Simulation summary

With TASK, we obtain for AlNbO₄ (space group F-43m) (remark: doubtful) a reciprocal of the direction-averaged inverse hole effective mass of 2.400 m₀.
With vdW-DF3-opt2, we obtain for Ti₂Ni₂InBi (space group I-42d) a reciprocal of the direction-averaged inverse hole effective mass of 0.917 m₀.
With DFT (PBEsol), we obtain for SrCAs2 (space group R-3m) a reciprocal of the direction-averaged inverse hole effective mass of 0.181 m₀, an elastic modulus C11 of 28.45 GPa, an elastic modulus C12 of 23.83 GPa, an elastic modulus C13 of 22.04 GPa and an elastic modulus C33 of 41.73 GPa.
Calculations on ordered Sc₀.₆In₀.₂Al₀.₂N (space group I4mm) with DFT (PBEsol) (remark: doubtful: the gap is so narrow that the bands may be inverted) yield a reciprocal of the direction-averaged inverse hole effective mass of 0.340 m₀.
Calculations on Ca2LaBiO6 (space group R-3) with r²SCAN+rVV10 (remark: doubtful) yield a reciprocal of the direction-averaged inverse hole effective mass of 2.789 m₀.
Calculations on HgSnS₂ (space group P6₃mc) with TASK yield a reciprocal of the direction-averaged inverse hole effective mass of 1.046 m₀.
With rSCAN, we obtain for LiMgTlO₃ (space group Imm2) a reciprocal of the direction-averaged inverse hole effective mass of 1.854 m₀.
Calculations on Cs₂Na₃LiF₆ (space group C2) with r²SCAN+D3(BJ)-ATM (remark: doubtful) yield a reciprocal of the direction-averaged inverse hole effective mass of 2.216 m₀.
With r2SCAN meta-GGA, we obtain for K2NaYI6 (space group R3) a reciprocal of the direction-averaged inverse hole effective mass of 0.905 m₀.
Calculations on ordered Mg₂Sn₀.₅Si₀.₅O₄ (space group P3m1) with r2SCAN meta-GGA yield a reciprocal of the direction-averaged inverse hole effective mass of 3.693 m₀.
With DFT-LDA, we obtain for Ag₂CdTiS₂Se₂ (space group Fmm2) a reciprocal of the direction-averaged inverse hole effective mass of 0.751 m₀.
With r2SCAN meta-GGA, we obtain for Rb₃TaTeSePo₂ (space group Cm) a reciprocal of the direction-averaged inverse hole effective mass of 0.782 m₀, a max. Γ phonon freq. (computed cell) of 281.6 cm-1 and an energy of mixing ΔE_mix (reference states: Rb₃TaSe₂Po₂ and Rb₃TaTe₂Po₂, both in space group Fmm2) of -2.462 meV atom⁻¹.
With mBEEF, we obtain for ordered Cs₀.₅Rb₀.₅H (space group R3m) a reciprocal of the direction-averaged inverse hole effective mass of 1.131 m₀.
With mBEEF, we obtain for Rb₅CuO₂Te (space group P4/mmm) (remark: doubtful) a reciprocal of the direction-averaged inverse hole effective mass of 3.187 m₀.
With TASK, we obtain for ScIn2AlN4 (space group Cmmm) (remark: doubtful) a reciprocal of the direction-averaged inverse hole effective mass of 0.449 m₀.
Calculations on SrZnAsI (space group R-3m) with mTASK yield a reciprocal of the direction-averaged inverse hole effective mass of 0.359 m₀.
Calculations on BaYSe₂F (space group P4/mmm) with r2SCAN meta-GGA yield a reciprocal of the direction-averaged inverse hole effective mass of 0.474 m₀.
Calculations on VCr₃S₆ (space group R-3) with r2SCAN meta-GGA (remark: not the ground state) yield a reciprocal of the direction-averaged inverse hole effective mass of 1.028 m₀, a max. Γ phonon freq. (computed cell) of 360.4 cm-1 and a maximum atom-resolved spin moment of 2.933 μ_B.
With DFT (PBEsol), we obtain for Cs₂GeClBr₅ (space group I4mm) (remark: doubtful) a reciprocal of the direction-averaged inverse hole effective mass of 1.118 m₀.
With MS1, we obtain for KYSSe (space group R3m) a reciprocal of the direction-averaged inverse hole effective mass of 0.592 m₀.
Calculations on CaZn₂TeO₆ (space group R3) with DFT (PBEsol) yield a reciprocal of the direction-averaged inverse hole effective mass of 3.362 m₀, a GH of 51.98 GPa, an isotropic Young's modulus in the Voigt–Reuss–Hill (VRH) scheme of 138.1 GPa, an elastic modulus C11 of 231.3 GPa and an elastic modulus C12 of 120.1 GPa.
With optB88-vdW, we obtain for Sr₂GeI₆ (space group R-3m) a reciprocal of the direction-averaged inverse hole effective mass of 1.820 m₀, a GH of 8.23 GPa, an isotropic Young's modulus in the Voigt–Reuss–Hill (VRH) scheme of 21.50 GPa, an elastic modulus C11 of 31.60 GPa and an elastic modulus C12 of 12.57 GPa.
Calculations on LiH₃S₂ (space group C2/m) with r2SCAN meta-GGA (remark: doubtful) yield a reciprocal of the direction-averaged inverse hole effective mass of 1.409 m₀.
With r2SCAN meta-GGA, we obtain for MgLuNO (space group P4/mmm) a reciprocal of the direction-averaged inverse hole effective mass of 0.304 m₀.
With EV93, we obtain for Ag₂BiGaS₄ (space group I-4) a reciprocal of the direction-averaged inverse hole effective mass of 0.822 m₀.
Calculations on ScAlO3 (space group R-3) with TM (remark: doubtful) yield a reciprocal of the direction-averaged inverse hole effective mass of 2.026 m₀.
Calculations on CaCAs₂ (space group R-3m) with DFT (PBEsol) yield a reciprocal of the direction-averaged inverse hole effective mass of 0.172 m₀, an elastic modulus C11 of 30.88 GPa, an elastic modulus C12 of 24.67 GPa, an elastic modulus C13 of 27.04 GPa and an elastic modulus C33 of 61.99 GPa.
Calculations on Y2Se3 (space group C2/c) with DFT (PBEsol) yield a reciprocal of the direction-averaged inverse hole effective mass of 0.386 m₀, a GH of 28.36 GPa, an isotropic Young's modulus in the Voigt–Reuss–Hill (VRH) scheme of 70.89 GPa, a Poisson's ratio (Voigt–Reuss–Hill average) of 0.250 and a polycrystalline longitudinal elastic wave velocity vl of 4.144 km/s.
Calculations on ordered Sc₂Se₂.₅S₀.₅ (space group Pm) with vdW-DF2 yield a reciprocal of the direction-averaged inverse hole effective mass of 0.464 m₀ and an energy of mixing ΔE_mix (reference states: Sc₂Se₃ and Sc₂S₃, both in space group P21/m) of -0.229 meV atom⁻¹.
Calculations on Be2Cd2SeS3 (space group Pm) with r2SCAN meta-GGA (remark: doubtful) yield a reciprocal of the direction-averaged inverse hole effective mass of 0.529 m₀.
With r2SCAN meta-GGA, we obtain for ZrSi2C3 (space group Imm2) a reciprocal of the direction-averaged inverse hole effective mass of 0.814 m₀.
With DFT (PBEsol), we obtain for ordered CsPbI₁.₅ClBr₀.₅ (space group Amm2) a reciprocal of the direction-averaged inverse hole effective mass of 0.194 m₀ and a max. Γ phonon freq. (computed cell) of 215.6 cm-1.